N at the Σ19 (116) symmetric tilt grain boundary about [1-10] in bcc Mo, one solute atom per 0.61 nm²; PBEsol (remark: only its sign in r2SCAN was checked against measurements); Rice-Wang embrittlement energy per solute atom, signed negative for embrittlers and positive for cohesion enhancers, solute not redistributed after cleavage: -0.38 eV